Calculated properties

## Si(001)-(2×1), otherwise clean, 1 subsurface P atom under the site, reaction SiH2Cl* → SiHCl* + H* (decomposition of an adsorbed fragment; the group's H moves to a surface Si atom that is three or more bonds from its site, and its Si atom bonds to a surface Si atom that is two bonds from its site) at the two atoms of one dimer (Si-SiH2Cl and Si-Cl), 2.36 nm² supercell
r2SCAN+rVV10 results
remark: not checked against measurements; a bare dimer is flat rather than buckled in some state; its electronic state is in doubt
reaction energy: -0.51 eV
reaction energy (to the product, at the best site found): -1.13 eV

## C (space group Fd-3m, no. 227), under equibiaxial tensile strain in the (100) plane, relaxed along the normal
r2SCAN results
lowest phonon frequency (over a small supercell's wavevectors without the translations, negative if imaginary, at 20% biaxial strain): 12.15 THz

## Si(111) with one H bonded to every outermost Si atom, etch step (*Si)3SiH + HBr(g) → (*Si)3SiBr + H2(g) (HBr replacing H), 1.15 nm² supercell
transition-state theory on rev-vdW-DF2//r2SCAN+rVV10 results
remark: r2SCAN+rVV10 missed its lab check on barriers
log10 of the rate of crossing the barrier in s⁻¹ (from the gas at 1 Torr, per free site, 25 °C): -14.0
log10 of the rate of crossing the barrier in s⁻¹ (from the gas at 1 Torr, per free site, 250 °C): -6.7
log10 of the rate of crossing the barrier in s⁻¹ (from the gas at 1 Torr, per free site, 600 °C): -2.7
log10 of the rate constant of crossing the barrier in s⁻¹ (from the adsorbed state, 25 °C): -6.6

## the second transition state in the aqueous oxidation of the Si-H bond of SiH(SiH3)2-H (a cluster model of silicon) by H2O2 with F⁻, 3 further explicit waters, etchant at 1 mol/L, its parts already together, multistep oxidation; at this point: H-O forms, Si-H breaks, O-O breaks and H transfer
ωB97M-V/SMD//B3LYP-D4 results
Si-H Wiberg bond order (bond to the leaving group): 0.57
intrinsic atomic orbital charge on the central Si: 0.53 e
intrinsic atomic orbital charge on the leaving H: -0.21 e

## diffusion of the Co self-interstitial along the coincidence interface of Si-terminated CoSi2(111) with β-Si3N4(0001), 4:1 coincidence cell, rotation angle 0°, Si3N4 strained by -1.2% and -1.2%
RPBE results
remark: the same calculation in r2SCAN missed its lab check; an idealized interface; not relaxed in its magnetic state
migration barrier (along [-101]): 2.23 eV
migration barrier (along [1-21]): 2.23 eV
migration barrier in the easiest direction minus the bulk's: -0.09 eV
migration barrier in the easiest direction minus the bulk's, plus the segregation energy: 0.10 eV

## an extra Cu atom in amorphous MgAl2O4, Fermi level at mid-gap
HSE06 on r2SCAN geometries results
remark: not checked against measurements; a learned potential made the glass
most stable charge state: 1 e

## wurtzite AlN with Ca on 16.7% of the cation sites and Sn on 16.7% of the cation sites, stress-free, one quasi-random Al32Ca8Sn8N48 cell, single domain
HSE06 results
remark: not checked against measurements
piezoelectric constant e33: 1.35 C/m²
piezoelectric constant e31: -0.63 C/m²
piezoelectric constant e15: -0.37 C/m²
piezoelectric constant e31,f of a clamped film: -1.15 C/m²

## Ru(Me-amd)2 adsorbed on Al-terminated RuAl(100), Me-amd: N,N'-dimethylacetamidinate
rev-vdW-DF2 results
remark: this method missed its lab check
formation energy (against Ru(s), CH4(g), NH3(g) and H2(g)): 6.56 eV

## clean Mo(110) surface, surface Mo atom (bonded to 10 Mo, and to 2 C and W of the adsorbate; 0.1 Å above the adsorbate-free surface's top heavy atom) beside the adsorbed product of the step W(CO)6 → W(CO)5* + CO*, θ = 0.89 nm⁻²
r2SCAN+rVV10 results
remark: the product may have lower forms
shortest bond length Mo-Mo: 2.60 Å
longest bond length Mo-Mo: 3.40 Å
shortest bond length Mo-C (to the adsorbate): 2.14 Å
longest bond length Mo-C (to the adsorbate): 2.20 Å
bond length Mo-W (to the adsorbate): 2.63 Å

## low-density a-InGaZnO4 (ρ = 5.24 g/cm³), O atom (neighbours Ga at 1.82 Å (which has 4 O), Zn at 2.09 Å (5 O), In at 2.15 Å (4 O); 3.84 Å from the defect) at interstitial H (charge -1; as H on metal; nearest metals In at 1.9 Å, In at 2.1 Å, Ga at 3.1 Å, Zn at 3.3 Å and Zn at 3.5 Å)
r2SCAN ΔSCF results
remark: not checked against measurements; a learned potential made the glass; usually not the lowest form at this charge; without the cell's charged background, about 0.2 eV higher per unit of positive charge
core-level O 1s binding-energy shift (relative to its element's mean in the defect-free film): -0.46 eV

## Si-terminated hexagonal MoSi2(10-11) with adsorbed MoCl5
r2SCAN+rVV10//rev-vdW-DF2 results
remark: the same calculation in rev-vdW-DF2 missed its lab check on binding energies; the surface itself rearranges
harmonic free energy of adsorption at 10 Pa (200 °C): -1.96 eV
harmonic free energy of adsorption at 10 Pa (300 °C): -1.66 eV
harmonic free energy of adsorption at 10 Pa (400 °C): -1.36 eV

## gaseous ReBr2, name: rhenium dibromide
CCSD(T)//ωB97X-D3(BJ) results
remark: not checked against measurements
vertical ionization energy: 9.05 eV
adiabatic ionization energy: 8.79 eV
vertical electron affinity: 2.28 eV
adiabatic electron affinity: 2.30 eV
anion vertical detachment energy: 2.31 eV

## substrate-free Hf0.5Zr0.5O2 film 8 cation layers thick, cut parallel to the (011) plane of the monoclinic P21/c crystal, hafnium and zirconium occupying alternate planes, 3 H2O added to each face of the 38 Å² cell
r2SCAN+rVV10 results
remark: not checked against measurements; sensitive to the arrangement of H
mean bond length of O bound to 3 cations (at the face with the higher vacuum level): 2.08 Å
mean Bader charge of O bound to 3 cations (at the face with the higher vacuum level): -1.30 e
mean bond length of OH bound to 1 cation (at the face with the higher vacuum level): 2.10 Å
mean Bader charge of OH bound to 1 cation (at the face with the higher vacuum level): -0.70 e
mean bond length of OH bound to 2 cations (at the face with the higher vacuum level): 2.16 Å
mean Bader charge of OH bound to 2 cations (at the face with the higher vacuum level): -0.69 e

## C adatom overlayer on Ru(0001), supercell area of 1.02 nm²
optB88-vdW//rev-vdW-DF2 results
mean formation energy per adsorbate (1.0 per nm², against CH4(g) and H2(g)): 1.15 eV
mean formation energy per adsorbate (3.9 per nm², against CH4(g) and H2(g)): 1.30 eV
mean formation energy per adsorbate (5.9 per nm², against CH4(g) and H2(g)): 1.52 eV
mean formation energy per adsorbate (7.9 per nm², against CH4(g) and H2(g)): 1.73 eV
mean formation energy per adsorbate (9.8 per nm², against CH4(g) and H2(g)): 1.97 eV
mean formation energy per adsorbate (11.8 per nm², against CH4(g) and H2(g)): 2.22 eV

## ScHCl + Cl⁺ + 2e⁻ channel in the electron ionization of gas-phase ScHCl2
PBE0-D3(BJ)//ωB97X-D3(BJ) results
remark: not checked against measurements
thermochemical threshold energy at 0 K: 18.13 eV

## amorphous In-Ga-Zn oxide (In:Ga:Zn = 1:1:2), In atom (bonded to 5 O; 3.54 Å from the defect) at an O vacancy holding one H (charge -1; as H on metal; the missing O was bonded to 1 In and 2 Zn; nearest metals Zn at 1.9 Å, Zn at 2.3 Å, Zn at 2.9 Å, In at 2.9 Å and Zn at 3.3 Å)
LAK on r2SCAN geometries results
remark: such values missed their lab check, which had only other elements; a learned potential made the glass; it may ionize in a larger cell; metals trap two of the electrons, and in HSE06 such forms are almost never as stable as charge +1; includes a lasting rearrangement of the glass
quadrupole coupling C_Q of ¹¹⁵In: -337 MHz